## LaCoGe in P4/nmm, (001) in-plane biaxial strain of -1.5%
PBEsol+SOC results
net magnetic moment μ: 0.10 Bohr magnetons per atom

## MnFe6Ge in P-6m2
DFT-PBEsol results
remark: doubtful
net magnetic moment μ: 0.71 Bohr magnetons per atom